Simulation summary

r2SCAN+U predicts that K2MnCrO4 [Pc] has a largest site-resolved magnetic moment of 3.94 Bohr magnetons, a magnetisation μ0M of 0.27 T and an energy of the lowest non-ferromagnetic order relative to the ferromagnetic state of -29 meV per magnetic atom. DFT-r2SCAN gives Al2EuLuO6 [Pmc21] a largest site-resolved magnetic moment of 5.96 Bohr magnetons, a magnetisation μ0M of 0.69 T and an energy of the lowest non-ferromagnetic order relative to the ferromagnetic state of 0.0 meV per magnetic atom.